First-principles data

With DFT-PBEsol, we obtain for LiHg2BSe4 (space group I-4) (remark: doubtful) a static dielectric constant of 17.0.